Pb$_{2}$ZrTiO$_{6}$ (PZT 50/50) in R3m, Fe on the Pb site (FePb), at the 3a Wyckoff position with 9 O nearest neighbours, average distance 2.77 Å by r²SCAN -> distance from the Fe atom to its nearest neighbour, O (charge 0) 1.99 Å, displacement of the Fe atom from the lattice site (charge 0) 1.27 Å, distance from the Fe atom to its nearest neighbour, O (charge -1) 2.04 Å, displacement of the Fe atom from the lattice site (charge -1) 1.39 Å, distance from the Fe atom to its nearest neighbour, O (charge -2) 2.02 Å, displacement of the Fe atom from the lattice site (charge -2) 1.50 Å
AlN (aluminum nitride) in F$\bar{4}$3m, (111) cleavage, interlayer spacing 1.89 Å at the cut, Al termination on one face and N on the other by r²SCAN (remark: not checked against measurements) -> peak traction (in rigid separation) 55.9 GPa, opening at the peak traction 0.6 Å
an N dangling bond (backed by two Si) with added H near the interface of Si3N4 on the polar faces of Al0.25Ga0.75N, 3.4 Å into the amorphous Si3N4 from interface 2, the N face, (000-1), of Al0.25Ga0.75N against Si3N4 by HSE06 (remark: one site in one model; the defect moves or rebonds away from this site; its rebonding leaves an atom further out short of a bond; a lower structure may be missing; a form with H as a separate proton is probably lower; not checked against measurements) -> binding energy (positive if bound) relative to a free H atom (Fermi level at the VBM of Al0.25Ga0.75N) 2.96 eV
rhombohedral lanthanum aluminate in R-3c, rhombohedral, substitutional Bi impurity at the Al site, charge-state-specific ground-state geometry by DD-r2SCAN (remark: rough, as the host's stress is far from linear; not checked against measurements) -> pressure coefficient of the transition level's height above the valence band (+2/0) 37 meV/GPa, pressure coefficient of the transition level's depth below the conduction band (+2/0) -45 meV/GPa
Ga-Zn-O in the amorphous phase (Ga:Zn at. ratio 5:1), O atom (bonded to 2 Ga and 1 Zn; 3.55 Å from the defect) at an O vacancy holding one H (charge -1; as H on metal; the missing O was bonded to 3 Ga; nearest metals Ga at 1.5 Å, Ga at 1.5 Å, Ga at 1.8 Å, Ga at 3.3 Å and Ga at 3.5 Å) by HSE06 on r2SCAN geometries (remark: such values missed their lab check; a learned potential made the glass; metals trap two of the electrons) -> quadrupole coupling C_Q of ¹⁷O 6.41 MHz
pristine (001) facet of C54-type TiSi$_{2}$, C atom (bonded to 3 H and N; one of 8 alike) of intact adsorbed Ti(NMe2)4, θ = 0.64 nm⁻² by PBEsol ΔSCF on r2SCAN+rVV10 geometries (remark: its lab check passed, but had no case like this; the thin slab distorts; the surface is metastable, as it has a lower form; partly dissociated, with a bond stretched by over 18%) -> core-level C 1s binding energy (from the Fermi level, calibrated to one measured line) 285.43 eV
monoclinic HfO2 in P21/c, Lu on Hf's site next to interstitial Li, charge +1, spin 1/2, about C1 symmetry, nucleus: Lu with 7 O at 2.18 to 2.31 Å and 1 Li at 2.60 Å, part of the defect, 2.31 Å from the atom with the most spin by DD-PBE0 on HSE06 geometries -> net spin on the atom (in its Voronoi cell) -0.002 electrons
In-Ga-O in the amorphous phase (In:Ga at. ratio 1:2), O atom (bonded to 2 In and 1 Ga; 2.17 Å from the defect) at interstitial H (charge +1; as a hydroxyl; nearest metals Ga at 2.4 Å, Ga at 2.5 Å, In at 3.0 Å, Ga at 3.2 Å and Ga at 3.3 Å) by HSE06 on r2SCAN geometries (remark: such values missed their lab check; a learned potential made the glass; includes a lasting rearrangement of the glass) -> quadrupole coupling C_Q of ¹⁷O 4.19 MHz
Ru$_{50}$Nb$_{50}$ with an amorphous structure, melt-and-quench method by PBEsol (remark: a learned potential made the glass) -> typical distance from Nb to the nearest Nb 2.85 Å, typical distance from Nb to the nearest Ru 2.56 Å, typical distance from Ru to the nearest Ru 2.63 Å
reactant complex of the gas-phase reaction RuCp2 + Si(OH)(OSiH3)3 → RuCp(OH) + Si(OSiH3)3(cyclo[CHCHCHCHCH]), singlet; second reactant: a molecular model of a lone silanol; surface modeled: silica by r2SCAN-D4//ωB97X-D3(BJ) (remark: not checked against measurements) -> enthalpy at 298 K relative to the separated reactants -41.7 kJ/mol
a Ga dangling bond (backed by two As and one O) near the interface of Al2O3 on cation-terminated In0.5Ga0.5As(001), 0.5 Å into the In0.5Ga0.5As from interface 2, the lower cation-terminated (001) face of In0.5Ga0.5As against Al2O3, total charge -1, reaction: Ga-H → bare Ga + H in a nearby bond by HISS (remark: one path at one site in one model; the bonds that change differ from those named; not checked against measurements) -> energy of the initial state relative to the neutral passivated site alone and an electron at the conduction edge of In0.5Ga0.5As 0.76 eV, energy of the transition state relative to the neutral passivated site alone and an electron at the conduction edge of In0.5Ga0.5As 2.29 eV, energy of the final state relative to the neutral passivated site alone and an electron at the conduction edge of In0.5Ga0.5As 1.8 eV
4H-SiC in P63mc, Si on C's site next to Ti on Si's site, 4H polytype, charge 0, C3v symmetry, atom: the defect's Si, with 3 Si and 1 Ti as neighbours by PBEsol at r2SCAN's lattice -> single-atom (Einstein) wavenumber (stiffest axis, with all other atoms held) 458 cm-1
GaAlAs$_{2}$:S (P-4m2, 6.25% of As sites, [S] = 1.4×10²¹ cm⁻³), ordered alloy supercell, periodic charge-neutral doping, pristine r2SCAN lattice constants, SOC not included by HSE06 on r2SCAN geometries (remark: not checked against measurements) -> energy of the conduction valley at Γ relative to the band edge (undoped host) 0.049 eV, change on doping in the energy of the conduction valley at Γ relative to the band edge -0.157 eV, energy of the conduction valley at 0.94 of the way from Γ to M relative to the band edge (undoped host) 0.254 eV, change on doping in the energy of the conduction valley at 0.94 of the way from Γ to M relative to the band edge 0.060 eV
monolayer of MoS2, then modified (S replaced by 2 O: 5.7 per nm²), recoil ejection of Mo from the surface, kick along the outward normal to the Mo atom, which has 3 Mo-S and 3 Mo-O bonds to the surface and lies 3.67 Å below the highest atom, 1.40 nm² cell at 0 K by r2SCAN molecular dynamics (remark: not checked against measurements; it probably has to squeeze past another atom) -> threshold recoil energy 16.0 eV, ratio of the threshold recoil energy to the frozen-atom removal energy 1.21
Ru in Fm-3m, under a constant hydrostatic pressure of 4 GPa, in tension along [111], other stresses relaxed, stress and strain counted from the hydrostatic state by r²SCAN (remark: past the first instability in r2SCAN) -> lowest phonon frequency (over a small supercell's wavevectors without the translations, negative if imaginary, at 5% tensile strain) -1.94 THz, lowest phonon frequency (over a small supercell's wavevectors without the translations, negative if imaginary, at 10% tensile strain) -4.30 THz, lowest phonon frequency (over a small supercell's wavevectors without the translations, negative if imaginary, at 15% tensile strain) -5.32 THz
dissociation of adsorbed MoO$_{2}$Br$_{2}$ into adsorbed MoOBr$_{2}$ and O on CO-precovered Mo(321) (7.2 CO per nm²), in-plane cell area 1.11 nm² by harmonic transition-state theory on optB88-vdW//rev-vdW-DF2 (remark: the same calculation in rev-vdW-DF2 missed its lab check on clean surfaces' barriers; the layer rearranges into a higher form than its reference, and a lower one may exist; it may split as it lands; may be too fast, as any rise to the separated fragments isn't counted) -> log10 of the forward rate constant in s⁻¹ (200 °C) 6.2, log10 of the forward rate constant in s⁻¹ (300 °C) 7.4, log10 of the forward rate constant in s⁻¹ (400 °C) 8.3
homogeneous gas-phase silylation step MoOCl$_{3}$ + Si$_{2}$Cl$_{6}$ → MoO(SiCl$_{3}$)Cl$_{2}$ + SiCl$_{4}$ by transition-state theory with Eckart tunneling on ωB97M-V//ωB97X-D3(BJ) (remark: not checked against measurements) -> log10 of the reaction probability per collision (100 °C, high-pressure limit) -31.0, log10 of the reaction probability per collision (200 °C, high-pressure limit) -25.9, log10 of the reaction probability per collision (300 °C, high-pressure limit) -22.6, log10 of the reaction probability per collision (400 °C, high-pressure limit) -20.2
extra Mo atom in organosilicate glass (SiCOH), CH$_{2}$ bridge fraction 25%, E$_{F}$ at midgap by r2SCAN+rVV10 on r2SCAN geometries (remark: not checked against measurements; the glass is a bond-switching model; no lower charge was tried) -> most stable charge state 0.00 e
amorphous phase of In-Ga-Zn-O with 1:3:6 cation stoichiometry, H atom (neighbours Zn at 1.78 Å (which has 3 O), In at 1.86 Å (4 O); nearest O at 2.70 and 2.70 Å) at an O vacancy holding one H (charge 0; as H on metal; the missing O was bonded to 1 In, 1 Ga and 1 Zn; nearest metals Ga at 2.1 Å, Zn at 2.2 Å, In at 2.2 Å, Zn at 3.3 Å and Zn at 3.5 Å) by HSE06 on r2SCAN geometries (remark: not checked against measurements; a learned potential made the glass; it may ionize in a larger cell; this form is never the stable one in HSE06) -> isotropic ¹H hyperfine coupling 22.3 MHz, principal ¹H hyperfine value (smallest in size) 15.9 MHz, principal ¹H hyperfine value (middle in size) 16.4 MHz, principal ¹H hyperfine value (largest in size) 34.6 MHz
Ti2AlN in P63/mmc, Mn on Ti's site by r²SCAN (remark: not checked against measurements) -> solution energy (against bulk Mn and bulk Ti) 1.79 eV
clean platinum (111) surface, ordered monolayer of the carboxylic acid C7H5F9O2 (R-COOH → RCOO* + ½ H2, R = 1H,1H,2H,2H-perfluorohexyl), surface density 3 molecules per nm², 1 in each cell by rev-vdW-DF2 (remark: not checked against measurements) -> reaction energy per molecule (from the uncoated surface and the gas, negative if favourable) -0.67 eV, reaction energy per area (from the uncoated surface and the gas, negative if favourable) -2.0 eV/nm², work function of the uncoated surface 5.98 eV
amorphous phase of In-Ga-Zn-O with 1:4:1 cation stoichiometry, O atom (bonded to 1 In and 2 Ga at 1.82 to 2.10 Å), sample 7, generated by quenching, no defect introduced by LAK on r2SCAN geometries (remark: such values missed their lab check; a learned potential made the glass) -> quadrupole coupling C_Q of ¹⁷O 4.26 MHz
Ir in Fm-3m, cleavage through a sheet of Nb on Ir sites in the (111) plane, 3.91 Nb per nm² or 1 per 4 primitive cells of the plane, neutral cell, cut between atomic planes 2.22 Å apart by r²SCAN (remark: not checked against measurements) -> change in the rigid work of separation per Nb atom (from the pure crystal's) 0.38 eV, peak traction (in rigid separation) 42.8 GPa, relative change in the peak traction (from the pure crystal's) 0.7 %
freestanding Hf$_{0.5}$Zr$_{0.5}$O$_{2}$ membrane with (100) faces and 6 cation layers, derived from the polar oIII polymorph (Pca2_1), c-axis polar, Hf and Zr planes alternating, (1×2) cell, no adsorbates, 2 Dy substituted for Hf and 1 O vacancy in each 51 Å² cell, dopants in the first cation layer at the face of lower vacuum level before doping by one-shot HSE06 on r2SCAN+rVV10 orbitals and geometries (remark: not checked against measurements; the doped film is only metastable; the k-mesh can miss a band edge; 4f levels left out) -> ionisation energy (face with the higher vacuum level before doping) 8.36 eV, ionisation energy (face with the lower vacuum level before doping) 7.20 eV, electron affinity (face with the higher vacuum level before doping) 3.16 eV, electron affinity (face with the lower vacuum level before doping) 2.00 eV, calculated band gap (counting any surface states) 5.2 eV
a-InGaZnO$_{4}$ obtained at a quenching rate of 270 K ps⁻¹, In atom (bonded to 5 O; 3.35 Å from the defect) (the higher in coupling of 2 such) at an O vacancy with one H 4.6 Å away (charge +1; as H on metal; the missing O was bonded to 1 In and 3 Zn; the metals nearest to the vacant site are Zn at 1.9 Å, Zn at 2.3 Å, In at 2.6 Å, Zn at 2.9 Å and Ga at 3.2 Å) by HSE06 on r2SCAN geometries (remark: such values missed their lab check, which had only other elements; a learned potential made the glass; includes a lasting rearrangement of the glass) -> quadrupole coupling C_Q of ¹¹⁵In 310 MHz
bare W(110), N atom (bonded to 2 C and Si, and to W of the surface) of intact adsorbed trimethyl(pyrrolidino)silane, coverage 0.88 per nm² by r2SCAN+rVV10 -> bond length N-C 1.51 Å, bond length N-Si 1.82 Å, bond length N-W (to the surface) 2.48 Å, height above the adsorbate-free surface's top heavy atom 2.6 Å
the aqueous cleavage of the W-N bond of WO2(OH)-NHWO2OH (a cluster model of the oxidised surface of a nitride of W) by H2O2 (keeping its O-O bond), 3 further explicit waters, etchant at 1 mol/L, a path on which the metal first binds the new group by PBE0-D3(BJ)/SMD//B3LYP-D4 (remark: this method missed its lab check; includes the metal's uptake of water; the metal may hold too few waters; forms with a further bridge, which can be much lower, were left out) -> Gibbs energy of the reactant complex relative to the separated reactants (25 °C) -25.1 kJ/mol, Gibbs energy of the first transition state relative to the separated reactants (W-O forms, 25 °C) -16.3 kJ/mol, Gibbs energy of the intermediate relative to the separated reactants (with the bond whole and a new group other than water on the metal, 25 °C) -23.3 kJ/mol, Gibbs energy of the second transition state relative to the separated reactants (W-N breaks, 25 °C) -6.5 kJ/mol, Gibbs energy of the product complex relative to the separated reactants (25 °C) -112.9 kJ/mol
SiO$_{2}$(101) (α-cristobalite, 4.9 single silanols/nm²), band of the bend of OH bonded to Si (mixed with the Si-O stretch of OH bonded to Si; 2 modes per cell) at the reacting site before the step O-HfBr3* + NH3 → O-HfBr2(NH2)* + HBr (earlier: HfBr4 binds at O-H and loses Br as HBr), in-plane cell area of 1.6 nm² by PBEsol (remark: such values missed their lab check in r2SCAN+rVV10) -> harmonic wavenumber (intensity-weighted mean) 891 cm-1
near-interface Ge dangling bond with three Ge–Si back bonds in the SiO$_{2}$/unstrained Si$_{0.75}$Ge$_{0.25}$(001) system, 0.5 Å into the Si0.75Ge0.25 from interface 2, total charge 0, reaction: Ge• + H2O → Ge-OH + H by HISS (remark: one path at one site in one model; the released atom ends up bonded, not free; an end point may not be fully relaxed; not checked against measurements) -> reverse barrier 0.87 eV
reaction Cu(P(CH3)3)(Cp)* → Cu(Cp)* + P(CH3)3* on Al/Cu-terminated η2-CuAl(001) (axes b < c < a) by harmonic transition-state theory on optB88-vdW//rev-vdW-DF2 (remark: the same calculation in rev-vdW-DF2 missed its lab check on barriers) -> log10 of the forward rate constant in s⁻¹ (200 °C) 11.4, log10 of the forward rate constant in s⁻¹ (300 °C) 11.6, log10 of the forward rate constant in s⁻¹ (400 °C) 11.7, log10 of the backward rate constant in s⁻¹ (300 °C, per site at unit coverages) 6.5, log10 of the reaction probability per collision from the gas (300 °C) 0.0
clean (100) surface of MgO, ligand transfer O* + MoF6 → O-MoF5* + F*, which hands F to a top Mg atom (originally bonded to 5 O), surface area of 1.41 nm² per cell by RPBE//r2SCAN+rVV10 (remark: not checked against measurements) -> adsorption energy before reaction (negative if bound) -0.73 eV
amorphous Y2Si2O7, reaction Y-O + NH3 → Y-NH2 + H-O of one molecule with one Y-O bond, lowest found in a search over such bonds by PBE0-D3(BJ) on r2SCAN+rVV10 geometries (remark: barely checked against measurements; a learned potential made the glass; probably about 0.2 eV too low, to judge by coupled cluster on molecules; the search is unsure in glasses with a metal; the attacked bond doesn't fully break) -> transition-state energy (relative to the free gas and the empty glass) -0.18 eV